crystal	space group	system	method	remark	result
alpha-quartz silicon dioxide	P3_221	hafnium–zirconium defect pair (Hf_Si–Zr_Si), energetically preferred configuration in each charge state	HSE06 hybrid DFT	the pair may not be bound; the supercell may bias an open shell's anisotropy; depends on the cell's size; not checked against measurements	ε(+1/0) − E_VBM at ΔV/V = -1.5% (hydrostatic) 0.616 eV; ε(+1/0) − E_VBM at ΔV/V = +1.5% (hydrostatic) 0.472 eV; CTL (+1/0) referenced to the valence band edge, -2% in-plane biaxial strain on (001) 0.717 eV; CTL (+1/0) referenced to the valence band edge, +2% in-plane biaxial strain on (001) 0.349 eV; Fermi level above EV at which the stable charge state changes between +1 and 0, for the lowest-energy defect orientation at -1% strain under uniaxial stress along [100] 0.596 eV; Fermi level above EV at which the stable charge state changes between +1 and 0, for the lowest-energy defect orientation at +1% strain under uniaxial stress along [100] 0.478 eV
aluminum nitride (AlN)	-	sulfur–titanium defect pair (S_N–Ti_Al), charge +1, spin 1/2, about Cs symmetry, nucleus: Al with 4 N at 1.85 to 1.94 Å, 2.72 Å from the atom with the most spin	HSE06 hybrid DFT	the isotropic part lacks core polarization	²⁷Al isotropic hyperfine coupling constant -2.06 MHz; axial part b of the aluminum-27 hyperfine interaction (A∥ = A_iso + 2b) 0.86 MHz
α-bismuth(III) selenide	-	chlorine at an interstitial site, μi = μi(pure element) for every species	HSE06 hybrid DFT	a lower state may be missing; the guest may have taken a host atom's site; not checked against measurements	defect formation energy ΔHD,q (q = -1, EF = EV) 1.22 eV
a regular C-C bond with added 2 H near the interface of SiO2 on the polar faces of 4H-SiC (model 4)	-	1.1 Å into the 4H-SiC from interface 1, the Si face, (0001), of 4H-SiC against SiO2	r2SCAN meta-GGA	one site in one model; the passivant doesn't stay bonded at the defect; its depth differs with its charge; not checked against measurements	binding energy (positive if bound) relative to 2 free H atoms (Fermi level at the VBM of 4H-SiC) 4.82 eV